| Crystal | Space group | Functional | ΔEf [eV per atom] |
|---|---|---|---|
| CaHf4N6 | Cmcm | r2SCAN meta-GGA | -1.87 |